Calculated properties

Within r²SCAN with a full core hole, the O atom (of those within 4 Å) whose 1s level changes most at an O vacancy (charge +2) in gallium zinc oxide (amorphous, 1 Ga per 2 Zn) (remark: such values missed their lab check; a learned potential made the glass; most sites include a lasting rearrangement of the glass) is found to have a defect-induced shift of the O K-edge XANES centroid for the same atom (mean of 31 sites) of -0.05 eV, a shift in the centre of gravity of the O K-edge absorption with respect to the same atom in the absence of the defect, minimum across 31 sites of -0.74 eV, a change in centroid energy of an atom's O K-edge absorption on introducing the defect, highest of 31 sites of 0.55 eV, a 1σ(ΔE_centroid) for O K-edge absorption over 31 sites of 0.25 eV, a shift of the intensity-weighted mean energy of the oxygen K-edge absorption from the same atom's defect-free value, averaged across the 5 sites where the absorber is bound to 2 Ga and 1 Zn of -0.06 eV and a shift of the intensity-weighted mean energy of the oxygen K-edge absorption from the same atom's defect-free value, averaged across the 4 sites where the absorber is bound to 2 Ga and 2 Zn of -0.08 eV.

the reaction Cu(dmap)2* → Cu(CH3N(CH3)CH2CH(CH2)O)(dmap)* + H* on Al-terminated θ-CuAl2(001) precovered with 5.5 C2H5 per nm² (1.83 nm² cell, dmap: 1-dimethylamino-2-propoxide) was studied in harmonic transition-state theory on optB88-vdW//rev-vdW-DF2 (remark: the same calculation in rev-vdW-DF2 missed its lab check on clean surfaces' barriers; the surface itself rearranges; the layer rearranges into a higher form than its reference, and a lower one may exist; an adsorbed state may be short-lived; it may split as it lands; may be too fast, as any rise to the separated fragments isn't counted), where its log10(k1/s⁻¹), forward step, T = 200 °C equals -0.3, its log10(k1/s⁻¹), forward step, T = 300 °C equals 2.2 and its log10(k1/s⁻¹), forward step, T = 400 °C equals 3.9.

the cleavage of the Si–Si bond in the Si cluster model Si(SiH3)F2-SiH3 by aqueous OH⁻ (extra explicit waters: 6, etchant: 1 M, mechanism: associative) was studied in ωB97M-V/SMD//B3LYP-D4 (remark: this method missed its lab check; the vibrations don't confirm a saddle), where its relative Gibbs energy of TS2 (Si-Si cleavage, 25 °C, separated reactants = 0) equals -16.7 kJ mol⁻¹.

A Ta_Hf-La_Zr pair in HfZrO4 (HZO) in Pc, monoclinic (polar orthorhombic phase, Hf and Zr in alternate (001) planes, charge -1, spin 1/2, about C1 symmetry, nucleus: Ta with 7 O at 1.93 to 2.30 Å, part of the defect and with the most spin) was studied in PBEsol on HSE06 geometries (remark: transition-metal guests' couplings missed their lab check; the orbital term is left out, and may be large; the isotropic part lacks core polarization), where its axial component b of the ¹⁸¹Ta hyperfine tensor (A∥ = A_iso + 2b) equals -61.0 MHz.

Within PBEsol at r²SCAN's lattice, a Te_As-C_As pair in CuAu-type InGaAs2 (In and Ga in alternate (001) planes (the real alloy is mostly random), charge 0, Cs symmetry, local vibrational mode: the 2nd highest of 3, mainly a stretch of Ga-C) is found to have a harmonic mode frequency ω (64-site supercell, Brillouin zone sampled at one point) of 542 cm-1.

Within LAK on r²SCAN geometries, an O atom (bonded to 2 In and 1 Ga; 3.10 Å from the defect) at an O vacancy holding one H (charge +1; as H on metal; the missing O was bonded to 2 In and 2 Ga; nearest metals Ga at 1.9 Å, In at 2.3 Å, Ga at 2.5 Å, In at 2.8 Å and Ga at 3.6 Å) in amorphous mixed oxide of indium, gallium and zinc in the atomic proportions 2:3:1 (remark: such values missed their lab check; a learned potential made the glass) is found to have a ¹⁷O quadrupolar coupling constant C_Q of 4.38 MHz.

the reaction Co(Me-amd)2* → Co(CH3NC(CH3)NCH2)(Me-amd)* + H* on Co/Si-terminated CoSi2(110) (Me-amd: N,N'-dimethylacetamidinate) was studied in harmonic transition-state theory on r²SCAN+rVV10//rev-vdW-DF2 (remark: the same calculation in rev-vdW-DF2 missed its lab check on barriers; may be bound too weakly, as this method favours another spin), where its log10(k1/s⁻¹), forward step, T = 200 °C equals 4.4, its log10(k1/s⁻¹), forward step, T = 300 °C equals 5.9, its log10(k1/s⁻¹), forward step, T = 400 °C equals 7.0, its common logarithm of the rate constant of the back reaction in s⁻¹ per site, at 300 °C and unit coverages equals 0.6 and its log10 of the reactive sticking coefficient at 300 °C equals 0.0.

An In atom (bonded to 3 C, and to 3 Cu of the surface) of intact adsorbed (3-dimethylaminopropyl)dimethylindium on bare Cu(111) (coverage 1.14 per nm²) was studied in r²SCAN ΔSCF on r²SCAN+rVV10 geometries (remark: not checked against measurements; partly dissociated, with a bond stretched by over 18%; at best metastable, as a reacted form is lower), where its core-level In 3d5/2 binding-energy shift (relative to In bonded to 3 C and N in gaseous InMe2(dmp), after adding the adsorbate-free surface's work function) equals -1.24 eV, its initial-state part of the In 3d5/2 shift (relative to In bonded to 3 C and N in gaseous InMe2(dmp), after adding the adsorbate-free surface's work function) equals 1.19 eV and its final-state (screening) part of the In 3d5/2 shift (relative to In bonded to 3 C and N in gaseous InMe2(dmp), after adding the adsorbate-free surface's work function) equals -2.43 eV.

Within RPBE//rev-vdW-DF2, the reaction TaF5* → TaF4* + F* on Al-terminated Al3Ta(110) precovered with 5.0 C2H5 per nm² (1.4 nm² cell) (remark: the layer rearranges into a higher form than its reference, and a lower one may exist) is found to have a transition-state level on the energy profile, with the gas-phase reactant as zero of 1.42 eV and an ETS(covered) − ETS(clean), both relative to the gas phase of 2.23 eV.

An O atom (bonded to 3 In and 1 Zn at 1.99 to 2.23 Å) in indium zinc oxide (amorphous, 5 In per 1 Zn) (defect-free, melt-quenched sample 3) was studied in HSE06 on r²SCAN geometries (remark: such values missed their lab check; a learned potential made the glass), where its ¹⁷O quadrupolar coupling constant C_Q equals 1.89 MHz.

Within r²SCAN+rVV10, the reaction Si-O + HF → Si-F + H-O of one molecule with one Si-O bond in glassy CaMgSi2O6 (at one 1.62 Å bond between the attacked Si (bonded to 4 O) and the leaving O (bonded to 1 Si and 2 Mg, at 110° and 120° to the bond), selected for its low transition state) (remark: a learned potential made the glass; other bonds change too) is found to have a ΔE_ZPE (free gas + empty glass → pre-reactive complex) of 0.08 eV.

Within rev-vdW-DF2, the bilayer with PtSe2 below and ZrSSe above, AbC BaC stacking, ZrSSe layered Se-Zr-S from the bottom (anion positions in capital letters, lowest plane first, strained to remove the lattice mismatch) (remark: not checked against measurements) is found to have a potential step (top vacuum minus bottom vacuum) of 0.8 mV, an interlayer shear mode frequency in the rigid-layer approximation of 17.1 cm-1 and an interlayer breathing mode frequency in the rigid-layer approximation of 32.3 cm-1.

An O atom (in O2Ru; bonded to Ru, and to Si of the surface) of reacted RuO4 (split into O2Ru (on Si) and 2 × O (on Si)) on 2×1-reconstructed Si(100) slab with both atoms of every dimer singly F-terminated (adsorbate coverage of 0.85 per nm²) was studied in r²SCAN ΔSCF on r²SCAN+rVV10 geometries (remark: not checked against measurements; other products may be lower), where its initial-state contribution to the O 1s core-level shift relative to O bonded to Ru in gas-phase RuO4 equals 0.32 eV.

Within r²SCAN, an O atom (bonded to 4 In; 3.86 Å from the defect) at an O vacancy holding two H (charge 0; as two H on metals; the missing O was bonded to 1 In and 2 Zn; nearest metals Zn at 2.0 Å, In at 2.0 Å, Zn at 2.3 Å, In at 3.2 Å and Ga at 3.5 Å) in amorphous mixed oxide of indium, gallium and zinc in the atomic proportions 3:1:2 (remark: not checked against measurements; a learned potential made the glass; with the core hole its sign may differ) is found to have an initial-state O 1s binding energy relative to the average for oxygen in the defect-free film of -0.02 eV and an initial-state oxygen 1s core-electron binding energy minus that of the same atom without the defect of 0.01 eV.

The reaction Si-C + HCl → Si-Cl + H-C of one molecule with one Si-C bond in amorphous SiOCN with 11% H (modelled as Si40O40N18C10H14) (at one 1.88 Å bond picked as typical, with the attacked Si bonded to 2 O and 2 C, and the leaving C to 2 H and 2 Si at angles of 106°, 107° and 120° to the bond) was studied in transition-state theory on r²SCAN+rVV10 (remark: not checked against measurements; the glass is a bond-switching model; may be several orders of magnitude too high; no tunnelling or back reaction), where its log10 of the first-order rate constant in s⁻¹ at 25 °C for a molecule adjacent to the bond equals -20.7 and its log10(r/s⁻¹) for the per-bond rate r at 25 °C and an equilibrium gas pressure of 1 bar equals -20.9.

Within r²SCAN, an O atom (neighbours Ga at 1.80 Å (which has 4 O), Ga at 1.86 Å (4 O), Ga at 2.27 Å (4 O); 2.59 Å from the defect) at an O vacancy (charge 0; the missing O was bonded to 2 In and 1 Ga; nearest metals Ga at 1.4 Å, In at 2.0 Å, In at 2.0 Å, Ga at 3.1 Å and Zn at 3.1 Å) in low-density amorphous InGaZnO4 (4.75 g/cm³) (remark: not checked against measurements; a learned potential made the glass; with the core hole its sign may differ) is found to have an initial-state O 1s binding energy relative to the average for oxygen in the defect-free film of -0.03 eV and an initial-state oxygen 1s core-electron binding energy minus that of the same atom without the defect of -0.79 eV.

Within ωB97X-D3(BJ), the gas-phase ligand exchange NbH3Cp2 + AlCl3 → NbH3CpCl + AlCpCl2 is found to have a newly formed Nb–Cl bond distance in product 1 of 2.30 Å, a Nb-Cl Mayer BO (bond formed, product 1) of 1.00, a Hirshfeld atomic charge of niobium in product 1 of 0.51 e, an interatomic distance R(Al-C) of the newly created bond in the second product of 2.19 Å, a Mayer bond order of the new Al-C bond in the second product of 2.18 and an Al Hirshfeld charge (product 2) of 0.46 e.

Within r²SCAN, an In atom (bonded to 5 O at 2.04 to 2.17 Å) in amorphous mixed oxide of indium, gallium and zinc in the atomic proportions 3:2:1 (defect-free, melt-quenched sample 8) (remark: such values missed their lab check, which had only other elements; a learned potential made the glass) is found to have a ¹¹⁵In NQCC (C_Q) of -212 MHz and an asymmetry parameter η of the electric field gradient tensor of 0.87.

A Ga_As-As_Ga pair in zinc-blende gallium arsenide in F-43m, cubic (charge -1, spin 1/2, about C3v symmetry, nucleus: As with 4 Ga at 2.45 to 2.46 Å, 3.93 Å from the atom with the most spin, mean of 6 alike) was studied in PBEsol on HSE06 geometries (remark: this charge is never the stable one), where its spin-up minus spin-down electron count in the atom's Voronoi cell equals 0.015 electrons.

Within rev-vdW-DF2, the reaction Co(acac)3* → Co(CH3C(O)CHC(CH2)O)(acac)2* + H* on Co/Si-terminated CoSi(100) precovered with 1.9 N(CH3)2 per nm² (1.56 nm² cell, acac: acetylacetonate) (remark: this method missed its lab check on clean surfaces' barriers; any barrier to entering the layer is left out) is found to have a transition-state level on the energy profile, with the gas-phase reactant as zero of -0.60 eV.

Within ωB97M-V/SMD//B3LYP-D4 with no outer waters, the reaction [Co(H2O)6]³⁺ + C10H12N2O8⁴⁻ = [Co(C10H12N2O8)]⁻ + 6 H2O in water (ligand, in any protonation state: ethylenediaminetetraacetate) (remark: this method missed its lab check; the method's mean absolute error on like measurements is 9.3 log units) is found to have a log10 of the association constant at 25 °C of 86.9 and a standard-state reaction Gibbs free energy (25 °C) of -495.8 kJ mol⁻¹.

Within binary-encounter-Bethe (BEB) theory on Hartree-Fock orbitals with an ωB97M-V threshold, gaseous GeMeI3 (name: triiodo(methyl)germane) (remark: this method missed its lab check) is found to have a peak electron-impact TICS of 21.2 Å².

The point defect N_O in cubic yttrium oxide in Ia-3, cubic (M_tot = 1 μ_B at q = +4, M_tot = 2 μ_B at q = +3, metastable state at q = +3) was studied in DD-r²SCAN + one-dimensional multiphonon theory with HSE06 coupling (remark: it has rearranged away from the named sites; one charge is never the lowest (negative U); from an extrapolated curve; other routes probably dominate; such values missed their lab check badly, and real capture can be far faster), where its electron capture cross-section σn at room temperature via direct multiphonon emission, defect charge q = +4 before capture equals 2.5e-23 cm².

Within rev-vdW-DF2, Si-terminated IrSi(011) (axes b < a < c) with 5.7 F per nm² preadsorbed plus adsorbed atomic H (1.57 nm² surface supercell) (remark: the surface itself rearranges; an adsorbed state may be short-lived; the layer has a lower arrangement that the search missed) is found to have a net atoms-in-molecules (AIM) charge of the adsorbate of -0.02 e, a change in work function due to adsorption of -0.02 eV and an upper end of the adsorbate's harmonic vibrational spectrum of 2168 cm-1.

SiH2I2* dissociation into SiHI2* and H* on Si-terminated NbSi2(10-12) with 9.1 preadsorbed Cl atoms per nm² (1.53 nm² surface supercell) was studied in optB88-vdW//rev-vdW-DF2 (remark: the same calculation in rev-vdW-DF2 missed its lab check on clean surfaces' barriers; the layer has a lower arrangement that the search missed; the surface itself rearranges; counts from the reactant's rearranged layer; the top may be too high, as its layer is in a higher form than the reactant's; the search may have missed a lower arrangement of the layer; may include a further rebuilding of the surface), where its transition-state level on the energy profile, with the gas-phase reactant as zero equals 1.33 eV.

The reaction WF6 → WF5* + F* (dissociative adsorption) on bare (0001) face of low quartz (SiO2) terminated by siloxane groups (1.44 nm² surface cell) was studied in transition-state theory on HSE06-D3(BJ)//r²SCAN+rVV10 with a ωB97M-V cluster correction (remark: r2SCAN+rVV10 missed its lab check on barriers; may be largely strain), where its log10(k/s⁻¹) from the adsorbed state at 300 °C equals -11.7 and its log10(k/s⁻¹) from the adsorbed state at 400 °C equals -8.3.

The reaction NH3(g) + Cl* → NH2* + HCl(g) (exchange with a surface group; the molecule's H atom bonds to the surface group's Cl atom, and the rest of the molecule stays on the surface) at a surface In atom on otherwise adsorbate-free InN(11-20) surface (N-H at a neighbouring site, 1.40 nm² periodic surface cell) was studied in ωB97M-V//r²SCAN+rVV10 (remark: not checked against measurements; no saddle was found; the reference surface relaxed to a lower form; the surface rearranged as it relaxed), where its activation energy with respect to the adsorbed reactant equals 3.14 eV.

The reaction N(g) → N(surface) on Ir(100) surface carrying 0.9 adsorbed nitrogen atoms per nm², with no termination before adsorption (surface unit cell of 1.18 nm²) was studied in r²SCAN+rVV10 (remark: this method missed its lab check), where its mean energy of reaction for building up this coverage from zero equals -5.08 eV.

Within r²SCAN-D4/SMD//B3LYP-D4, the formation of ZnF(OH)(H2O)2 and TeH2 from HF and Zn(OH)(TeH)(H2O)2 in aqueous solution (solutes in molecular (undissociated) form, 1 M in pure water, implicit solvation only) (remark: checked against only a few measurements; the continuum hydrates HF too weakly) is found to have a ΔG of reaction (25 °C) of 16.5 kJ mol⁻¹.

A Si atom (bonded to 3 O at 1.62 to 1.63 Å and 1 Si at 2.35 Å; 1.3 Å from the defect's centre; 5.1 Å into the amorphous SiO2 from the interface) at an O vacancy (charge 0; 4.4 Å into the amorphous SiO2 from the interface) in a stack of SiO2 on 4H-SiC(11-20) was studied in r²SCAN ΔSCF on HSE06 geometries (remark: atoms' shifts narrowly missed their lab check; one small model of the interface; the frozen core made Si's shifts 12% too large in test molecules), where its EB(Si 2p, with defect) − EB(Si 2p, same atom without defect) equals -0.54 eV.

an Al adatom on W(100) was studied in transition-state theory on PBEsol with r²SCAN+rVV10's prefactor (remark: the same calculation in r2SCAN+rVV10 missed its lab check on barriers), where its rate constant k_hop(25 °C) per path, second easiest direction equals 1.5e-16 s⁻¹, its rate constant k_hop(100 °C) per path, second easiest direction equals 9.1e-11 s⁻¹, its rate constant k_hop(250 °C) per path, second easiest direction equals 0.00035 s⁻¹ and its rate constant k_hop(400 °C) per path, second easiest direction equals 1.5 s⁻¹.

Within PBEsol ΔSCF on r²SCAN+rVV10 geometries, a W atom (in F5W; bonded to 5 F, and to Pt of the surface) of the adsorbed product of the step WF6 → WF5* + F* on bare Pt(111) (coverage 0.94 per nm²) (remark: its lab check passed, but had no case like this; the program warned about the relaxation's electronic state; its calibration, in a metal, may not carry over; the product may have lower forms; less sure for a transition metal in a compound) is found to have a W 4f7/2 core-level binding energy relative to EF (calibrated against one experimental peak) of 34.38 eV.